Crystal, Symmetry, Case, Functional, Remark, Result
Pd2Al3, P-3m1, Al self-interstitial (Al_i), r2SCAN, not checked against measurements, "pressure derivative of the migration enthalpy, ∂H_m/∂p, for jumps within the basal plane 2.9 Å3; Vineyard prefactor of the jump rate, basal-plane hop 3.1 THz; magnitude of the imaginary frequency at the saddle point for basal-plane migration 3.0 THz"
silicon, -, "Ge–vacancy pair (Ge_Si–v_Si), charge +1, spin 1/2, about Cs symmetry, nucleus: Si with 3 Si at 2.34 to 2.37 Å and 1 Ge at 2.40 Å, 5.99 Å from the atom with the most spin", HSE06, sensitive to the k-mesh; the isotropic part lacks core polarization, smallest-magnitude principal value of the ²⁹Si hyperfine tensor -10.1 MHz; intermediate-magnitude principal value of the ²⁹Si hyperfine tensor -10.5 MHz; ²⁹Si HF tensor principal value A_ii (largest in magnitude) -21.8 MHz
short-circuited Ru(0001)/Pca2_1-Hf0.5Zr0.5O2(111)/Ru(0001) heterostructure, -, "6 cation planes thick, ordered alloy, hcp Ru strained to fit the film, abrupt single-domain model, polarization counted from cubic fluorite, with 1 O added for each outermost cation at its top interface", r2SCAN+rVV10, "not checked against measurements; such voltages were far off in lab checks, mostly with the wrong sign", "V_built-in (top-electrode minus bottom-electrode electron barrier, zero electric displacement) 0.66 V"
non-crystalline In–Ga–Zn oxide with [In]:[Ga]:[Zn] = 3:1:2, -, "O atom (bonded to 4 In; 3.91 Å from the defect) at interstitial H (charge -1; as a hydroxyl; nearest metals In at 2.3 Å, In at 2.4 Å, In at 2.4 Å, In at 2.8 Å and In at 2.9 Å)", LAK on r2SCAN geometries, "such values missed their lab check; a learned potential made the glass; it may ionize in a larger cell; metals trap two of the electrons, and in HSE06 such forms are almost never as stable as charge +1", ¹⁷O quadrupole coupling constant (C_Q) 2.16 MHz
hexagonal lanthanum oxide, -, "Zn on the La site (Zn_La), spin-polarized, total moment 1 μB at charge state -2 and 0 μB at charge state -3", r2SCAN, "one charge is never the lowest (negative U); the carrier changes its orbital on the way; such barriers missed their lab check, and real ones can be far lower", electron capture barrier from Marcus theory (initial charge state -2) 0.09 eV
"SiCl adsorbed on the O-precovered (14.5 nm⁻²), Si-terminated (112) surface of tetragonal MoSi2", -, surface cell area 1.24 nm², rev-vdW-DF2, "the surface itself rearranges; the layer rearranges into a higher form than its reference, and a lower one may exist; the layer has a lower arrangement that the search missed; may include a further rebuilding of the surface", shortest Si-Si bond length at the adsorbate/surface interface 2.37 angstrom; d_Si–Cl of the adsorbed species 2.10 angstrom
amorphous form of InGaZnO4, -, "O atom (bonded to 1 In, 1 Ga and 2 Zn; 3.08 Å from the defect) at interstitial H (charge -1; as a hydroxyl; nearest metals Ga at 2.4 Å, Zn at 2.6 Å, In at 2.8 Å, Ga at 3.1 Å and Zn at 3.3 Å)", r2SCAN, "such values missed their lab check; a learned potential made the glass; metals trap two of the electrons, and in HSE06 such forms are almost never as stable as charge +1; includes a lasting rearrangement of the glass", ¹⁷O quadrupole coupling constant (C_Q) -3.87 MHz; η (EFG) 0.18
a-SiO2 functionalized with OH at 4.1 groups/nm², -, "Cl atom (in C3H8ClOSi; bonded to Si; accepting an H bond from O) of the adsorbed product of the step O-Si(nPr)Cl2* + H2O → O-Si(nPr)Cl(OH)* + HCl (earlier: Si(nPr)Cl3 binds at O-H and loses Cl as HCl), at a coverage of 0.69/nm²", HSE06 ΔSCF on r2SCAN+rVV10 geometries, "not checked against measurements; one small patch, and a learned potential made the glass; the surface is metastable, as it has a lower form; the product may have lower forms", core-level Cl 2p3/2 binding-energy shift (relative to Cl bonded to Si in gaseous Si(nPr)Cl3) -0.58 eV
LuNiB4, Pbam, "after r2SCAN structural relaxation, unit cell with c < a < b", LAK, -, areal ballistic conductance for transport normal to the (001) plane 0.587 ×10¹⁵ S/m²; areal ballistic conductance for transport normal to the (100) plane 0.416 ×10¹⁵ S/m²; areal ballistic conductance for transport normal to the (010) plane 0.300 ×10¹⁵ S/m²; areal ballistic conductance for transport normal to the (110) plane 0.387 ×10¹⁵ S/m²; areal ballistic conductance for transport normal to the (101) plane 0.551 ×10¹⁵ S/m²; areal ballistic conductance for transport normal to the (011) plane 0.573 ×10¹⁵ S/m²
vacuum-separated HfO2 (-111) slab containing 5 cation layers and constructed from the monoclinic structure (space group P21/c), -, "ε_∥ = +3% (biaxial), no surface passivation", r2SCAN+rVV10, not checked against measurements; the k-mesh can miss a band edge, ionization energy averaged over both surfaces 6.72 eV; electron affinity referenced to the mean vacuum level of the two surfaces 2.42 eV; calculated bandgap (counting any surface states) 4.30 eV
clean Ru(0001) surface, -, "surface Ru atom (bonded to H and 9 Ru; level with the adsorbate-free surface's top heavy atom; one of 4 alike) beside reacted SiH4 (split into SiH (on Ru) and 3 × H (on Ru)), at a coverage of 0.99/nm²", r2SCAN ΔSCF on r2SCAN+rVV10 geometries, "its lab check passed, but had no case like this; other products may be lower", "BE(Ru 3d5/2) relative to the Fermi edge with single-line experimental calibration 279.69 eV; XPS chemical shift of Ru 3d5/2 from the substrate component -0.30 eV; Ru 3d5/2 XPS shift due to initial-state effects, measured from the substrate's own peak -0.23 eV; Ru 3d5/2 XPS shift due to final-state effects, measured from the substrate's own peak -0.07 eV"
ScNiC2, P4/nmm, -, r2SCAN, -, unit-cell edge length a 3.347 angstrom; c lattice constant 7.253 angstrom
gaseous TaCl4(NHMe)⁻, -, "doublet, anion of: tetrachloro(methylamido)tantalum", ωB97X-D3(BJ), -, maximum Hirshfeld spin population on a single Cl atom 0.07; Hirshfeld spin population on the methylamido ligand 0.06
CCCHCHCHO(ads) → CHCHCHCC(ads) + O(ads) on the Cu(111) surface, -, -, r2SCAN+rVV10//rev-vdW-DF2, the same calculation in rev-vdW-DF2 missed its lab check, "forward barrier E_a,fwd, referenced to the adsorbed reactant 1.40 eV"
gaseous CoCl2(NCMe), -, name: (acetonitrile)dichlorocobalt, binary-encounter-Bethe (BEB) theory on Hartree-Fock orbitals with an ωB97M-V threshold, not checked against measurements; Hartree-Fock's electronic state may differ from DFT's, total electron-impact ionization cross section Q_ion(10 eV) 0.0418 Å²; total electron-impact ionization cross section Q_ion(12 eV) 0.502 Å²; total electron-impact ionization cross section Q_ion(15 eV) 2.32 Å²; total electron-impact ionization cross section Q_ion(20 eV) 5.37 Å²; total electron-impact ionization cross section Q_ion(30 eV) 9.87 Å²; total electron-impact ionization cross section Q_ion(50 eV) 13.8 Å²
3C polytype of SiC (F-43m) with germanium substituting for 3.7% of the carbon at a dopant density of 1.8×10²¹ cm⁻³, -, "regularly spaced neutral dopants, constrained to the pristine r2SCAN cell, no SO coupling", LAK on r2SCAN geometries, not checked against measurements, "shift of the conduction band minimum on doping, referenced to the host atomic cores -0.052 eV; spectral weight P_Km(k) of the conduction band edge state 97 %; CBM weight on Ge 3.3 %"
reaction CH3NH2(a) → CH2NH2(a) + H(a) on RhSi(011) in the MnP structure with Si termination (axes b < a < c), -, -, harmonic transition-state theory on RPBE//rev-vdW-DF2, -, "log10 of the forward rate coefficient in s⁻¹ at 200 °C -4.3; log10 of the forward rate coefficient in s⁻¹ at 300 °C -1.4; log10 of the forward rate coefficient in s⁻¹ at 400 °C 0.6; log10(k_rev/s⁻¹) at 300 °C, per site at unit coverages 4.3; base-10 logarithm of the reactive sticking coefficient at 300 °C -11.6"
Ir(CH2CHCCH2)Cp adsorbed on Ir(211), -, -, RPBE//rev-vdW-DF2, the same calculation in rev-vdW-DF2 missed its lab check, formation energy E_f with respect to solid iridium and gaseous CH4 and H2 9.63 eV
pristine TiN(100), -, "reaction Ru(tmm)(CO)3 → Ru(tmm)(CO)2* + CO* (Ru(tmm)(CO)3 = tricarbonyl(trimethylenemethane)ruthenium) at a full inhibitor layer of butanethiol (bound by BuSH → C4H9S* + ½ H2; 5.6 per nm²), less one molecule per cell,, in-plane cell area 1.78 nm², pressure of the gas 10 Pa", transition-state theory on rev-vdW-DF2//r2SCAN+rVV10, "not checked against measurements; a structure isn't fully relaxed; an upper limit; from a constrained structure, not a true saddle; the final products' energy is unknown; the inhibitors move aside, over an unknown barrier; the reference layer relaxed to a lower form; the true top may be higher; with estimated vibrations", "log10 of the site-normalised net rate (s⁻¹) at 150 °C, parallel reactions not considered -32.1; log10 of the site-normalised net rate (s⁻¹) at 250 °C, parallel reactions not considered -26.4; log10 of the site-normalised net rate (s⁻¹) at 350 °C, parallel reactions not considered -22.5"
amorphous Ta2O5 network, -, "one H2 molecule, at the bottleneck of one simulation cell, within a ring of 5 Ta and 5 O, centered 1.83 Å from the nearest atom of the unperturbed glass, shortest contact H···O 2.14 Å", PBE0-D3(BJ) on r2SCAN+rVV10 geometries, not checked against measurements; a learned potential made the glass, "bottleneck energy of the easiest permeation path through the glass, relative to the permeant in vacuum 0.24 eV; energy barrier for diffusion along the easiest path through the glass (highest point minus lowest-energy site) 0.41 eV"
aluminum nitride, -, "P on the Al site (P_Al), charge -1, spin 1/2, about Cs symmetry, nucleus: N with 3 Al at 1.82 to 1.83 Å, 2.52 Å from the atom with the most spin", HSE06, this charge is never the stable one, p-orbital spin population in the atom's PAW sphere 0.107 electrons
non-crystalline In–Ga–Zn oxide with [In]:[Ga]:[Zn] = 3:1:1, -, "O atom (bonded to 3 In and 1 Ga; 2.87 Å from the defect) at an O vacancy holding one H (charge -1; as H on metal; the missing O was bonded to 3 In; nearest metals In at 1.8 Å, In at 1.9 Å, In at 2.1 Å, Ga at 3.5 Å and In at 3.7 Å)", r2SCAN, "not checked against measurements; a learned potential made the glass; it may ionize in a larger cell; metals trap two of the electrons, and in HSE06 such forms are almost never as stable as charge +1; without the cell's charged background, about 0.2 eV higher per unit of positive charge; with the core hole its sign may differ", "initial-state contribution to the O 1s binding energy shift from the average over O atoms in the defect-free film 0.26 eV; O 1s BE shift (initial state only, same atom, defective minus pristine) 0.02 eV"
"tetragonal P42/nmc phase of HfO2 with 50% Zr on cation sites, the dopants filling neighbouring cation planes one after another, planes normal to the polar phase's b axis", -, fully relaxed Hf16Zr16O64 supercell, PBEsol, -, smallest pseudocubic lattice constant 5.057 angstrom; length of the middle pseudocubic axis 5.057 angstrom; largest pseudocubic lattice parameter 5.173 angstrom
reaction Rh(C2H4)2(Cp)* → Rh(C2H4)(Cp)* + C2H4* on Rh(111) precovered with 3.8 NH per nm², -, surface cell area 1.57 nm², harmonic transition-state theory on rev-vdW-DF2, "this method missed its lab check on clean surfaces' barriers; only an estimate, as no saddle converged; may be too fast, as any rise to the separated fragments isn't counted", log10 of the forward rate coefficient in s⁻¹ at 200 °C 3.4; log10 of the forward rate coefficient in s⁻¹ at 300 °C 5.5; log10 of the forward rate coefficient in s⁻¹ at 400 °C 6.9
"Ni(CO)2_ad → Ni(CO)_ad + CO_ad on NiSi(010) (Ni/Si-term., b < a < c)", -, -, optB88-vdW//rev-vdW-DF2, this method puts whole depositions too far uphill, "energy change of the surface reaction, each species adsorbed on its own -0.27 eV"
gas-phase reaction GaMe2(OEt) → GaMe2 + OEt, -, -, a collision-limit estimate on r2SCAN-D4//PBE0-D3(BJ), not checked against measurements, log10 of the upper limit to the high-pressure-limit rate constant (s⁻¹) at 200 °C -21.9; log10 of the upper limit to the high-pressure-limit rate constant (s⁻¹) at 300 °C -14.7; log10 of the upper limit to the high-pressure-limit rate constant (s⁻¹) at 400 °C -9.6
"initially bare α-Al2O3(0001), after adsorbing 0.7 HCl per nm²", -, 1.37 nm² cell, r2SCAN+rVV10, -, broken backbonds per supercell 0.0
wz-Al0.75Sc0.25N with a cation-site B concentration of 4.17%, -, "cell and ions relaxed to zero stress, single Al34Sc12B2N48 SQS cell", r2SCAN+rVV10, -, average Bader charge of Al 2.49 e; average Bader charge of Sc 1.88 e; average Bader charge of B 2.16 e; average Bader charge of N -2.33 e
the gas-phase reaction WCl3(OH)3 → WCl2(OH)3 + Cl, -, -, a collision-limit estimate on ωB97M-V//PBE0-D3(BJ), not checked against measurements, log10 of the upper limit to the high-pressure-limit rate constant (s⁻¹) at 200 °C -7.3; log10 of the upper limit to the high-pressure-limit rate constant (s⁻¹) at 300 °C -3.1; log10 of the upper limit to the high-pressure-limit rate constant (s⁻¹) at 400 °C -0.1
LiCaSi2, Pnma, "r2SCAN structure, axes b < a < c", LAK, -, areal ballistic conductance for transport normal to the (001) plane 0.185 ×10¹⁵ S/m²; areal ballistic conductance for transport normal to the (100) plane 0.202 ×10¹⁵ S/m²; areal ballistic conductance for transport normal to the (010) plane 0.364 ×10¹⁵ S/m²; areal ballistic conductance for transport normal to the (110) plane 0.355 ×10¹⁵ S/m²; areal ballistic conductance for transport normal to the (101) plane 0.193 ×10¹⁵ S/m²; areal ballistic conductance for transport normal to the (011) plane 0.352 ×10¹⁵ S/m²
CH3N(CH3)CHCHN(CH3)CH3 adsorbate on Ni-terminated δ-Ni2Si(100) (lattice axes b < a < c), -, -, r2SCAN+rVV10//rev-vdW-DF2, the same calculation in rev-vdW-DF2 missed its lab check on binding energies, Gibbs adsorption energy within the harmonic approximation at 200 °C and 10 Pa -1.26 eV; Gibbs adsorption energy within the harmonic approximation at 300 °C and 10 Pa -0.96 eV; Gibbs adsorption energy within the harmonic approximation at 400 °C and 10 Pa -0.66 eV
single Ta atom adsorbed on the pristine β-Mo2N(001) surface, -, -, rev-vdW-DF2, "the same calculation in r2SCAN+rVV10 missed its lab check on barriers; the adatom is metastable, as it's lower once it enters or rearranges the surface", activation energy for adatom hopping along the easiest direction 0.991 eV